Simulation summary

AuCu2Sn in Amm2, Li substituting for Cu (site 2 of 3), 25% Li | r²SCAN | electronic density of states near the Fermi level (within about 0.4 eV) 0.257 states/eV per atom
Y3Pd12In in #123, neutral Pd-on-Y antisite (PdY) (site 1 of 2), 32-atom cell | BEEF-vdW | electronic density of states near the Fermi level (within about 0.4 eV) 0.693 states/eV per atom
Bi2Te3-type In2Te3, Ta at the In position (TaIn), 7.14% Ta | rVV10 | electronic density of states near the Fermi level (within about 0.4 eV) 0.385 states/eV per atom
Pt2CoNiAl6 in Pm | SG4 | electronic density of states near the Fermi level (within about 0.4 eV) 0.353 states/eV per atom | formation energy referenced to the P21/m phases of PtNiAl3 and PtCoAl3 -4.458 meV per atom
ScNbB3 in Cmcm | HSE | electronic density of states near the Fermi level (within about 0.4 eV) 0.235 states/eV per atom
SrMg2Ir4Si4 in #121 | HSE | electronic density of states near the Fermi level (within about 0.4 eV) 0.322 states/eV per atom
Sr2MgAg in Fm-3m | HSE | electronic density of states near the Fermi level (within about 0.4 eV) 0.723 states/eV per atom
Ti6Ir5 in #65 | r²SCAN | electronic density of states near the Fermi level (within about 0.4 eV) 0.817 states/eV per atom
ikunolite (Bi4S3) | rVV10 | electronic density of states near the Fermi level (within about 0.4 eV) 0.218 states/eV per atom
Sc2Pd2Ga in #71 | HSE | electronic density of states near the Fermi level (within about 0.4 eV) 0.472 states/eV per atom
HfFe2B2 in #139 | GGA-PBEsol | electronic density of states near the Fermi level (within about 0.4 eV) 0.629 states/eV per atom | largest atomic spin magnetic moment 1.392 Bohr magnetons
fluorite-type AuAl2, Mg at the Al position (MgAl), 6.25% Mg | MS-B86bl | electronic density of states near the Fermi level (within about 0.4 eV) 0.287 states/eV per atom
Mg2RhAl3 in R-3m, Ir substituting for Rh, 25% Ir | BEEF-vdW | electronic density of states near the Fermi level (within about 0.4 eV) 0.363 states/eV per atom
HfTa2AlC4 in #1 | GGA-PBEsol | electronic density of states near the Fermi level (within about 0.4 eV) 0.186 states/eV per atom
AlB2-type CrB2, Re at the Cr position (ReCr), 1 in 8 | HISS | electronic density of states near the Fermi level (within about 0.4 eV) 0.156 states/eV per atom | near-E_F spin polarization 21.79 % | total spin magnetic moment of the cell 17.68 Bohr magnetons | largest atomic spin magnetic moment 2.787 Bohr magnetons
Fe5Co in #164, Zn at the Fe position (ZnFe) (site 2 of 5), 10% Zn | OFR2 (remark: doubtful: the cells may be in different spin or electronic states, so their differences needn't come from the stated change) | electronic density of states near the Fermi level (within about 0.4 eV) 1.105 states/eV per atom
MgNbZn2 in #123 | optPBE-vdW | electronic density of states near the Fermi level (within about 0.4 eV) 0.363 states/eV per atom
BaPtAuAs2 in Cmme, Rb substituting for Ba, 1 in 6 | r2SCAN+SOC | electronic density of states near the Fermi level (within about 0.4 eV) 0.318 states/eV per atom
TiPo in #194, Zr at the Ti position (ZrTi), 1 in 18 | LDA | electronic density of states near the Fermi level (within about 0.4 eV) 0.918 states/eV per atom
Hf2Ta5NbC6 in #8, close pair | HSE | electronic density of states near the Fermi level (within about 0.4 eV) 0.326 states/eV per atom
MnCr2TeO8 in #65, neutral vacant O site (VO) (next to 2 Cr and 1 Te), 24-atom cell | BLYP (remark: not the ground state) | electronic density of states near the Fermi level (within about 0.4 eV) 0.374 states/eV per atom | near-E_F spin polarization 27.75 % | total spin magnetic moment of the cell 16.32 Bohr magnetons | largest atomic spin magnetic moment 2.636 Bohr magnetons
Sr2Ru3O8 in #12 | LDA | electronic density of states near the Fermi level (within about 0.4 eV) 0.802 states/eV per atom | near-E_F spin polarization -8.69 % | largest atomic spin magnetic moment 0.794 Bohr magnetons
LaTa4O12 in #229 | vdW-DF-C09 | electronic density of states near the Fermi level (within about 0.4 eV) 0.365 states/eV per atom
FeCo2Ga in Fm-3m, Ni substituting for Co, 1 in 16 | SOGGA | electronic density of states near the Fermi level (within about 0.4 eV) 0.583 states/eV per atom | near-E_F spin polarization -30.72 % | total spin magnetic moment of the cell 40.44 Bohr magnetons | largest atomic spin magnetic moment 2.747 Bohr magnetons